{"compound": "Pb3CdS2Se2", "space_group": "#160", "method": "PET-OMat-S (machine-learned potential)", "K_0 [GPa]": 51}
{"compound": "Ta4CN", "space_group": "#12", "method": "PBEsol", "K_0 [GPa]": 281}
{"compound": "LiBa2NTe", "space_group": "P4/mmm", "method": "PET-OMAD-S (machine-learned potential)", "K_0 [GPa]": 40}
{"compound": "CsZnP", "space_group": "P-6m2", "method": "PBEsol", "K_0 [GPa]": 39}
{"compound": "Ba2La2O5", "space_group": "C2/m", "method": "PBEsol", "K_0 [GPa]": 94}
{"compound": "Ta2NbSiC4", "space_group": "#156", "method": "HSE06", "K_0 [GPa]": 220}
{"compound": "NbCuAg", "space_group": "#194", "method": "HSE06", "K_0 [GPa]": 155}
{"compound": "TiNbTaN3", "space_group": "#8", "method": "PBEsol", "K_0 [GPa]": 322}
{"compound": "ordered In0.2Ga0.8As", "space_group": "#119", "method": "PET-OMat-S+D3(BJ) (machine-learned potential)", "K_0 [GPa]": 64}
{"compound": "Sc4Fe3RuIn4", "space_group": "#44", "method": "PET-OMat-S (machine-learned potential)", "K_0 [GPa]": 96}
{"compound": "CaZn2GaSi", "space_group": "I-4m2", "method": "SevenNet-0 (machine-learned potential)", "K_0 [GPa]": 62}
{"compound": "ordered AgI0.75Cl0.25", "space_group": "#221", "method": "PBEsol", "K_0 [GPa]": 49}